DFT (r2SCAN) predicts that Hf7O13(TeO3) (P1) has a hole self-trapping energy of 0.82 eV and a depth of the self-trapped hole's level of 1.85 eV.